DFT results

1. Ga4As3Bi in #38, germanium replacing arsenic (site 1 of 2), 8.33% Ge: DFT (PBEsol) theoretical HOMO-LUMO gap 0.000 eV
2. Q-phase sodium niobate, neutral vacant oxygen site (site 1 of 4), 40-atom cell: HSE06 hybrid DFT theoretical HOMO-LUMO gap 0.000 eV, maximum site-projected spin moment 0.000 μ_B
3. Be6Cd2Zn4Te11Br in #8, close pair: DFT (PBEsol) theoretical HOMO-LUMO gap 0.000 eV
4. CuBC4N4 in P-43m, V substituting for Cu, 1 in 4: HSE06 hybrid DFT (remark: doubtful: the cell's symmetry or starting geometry may have kept it from a lower structure) theoretical HOMO-LUMO gap 0.513 eV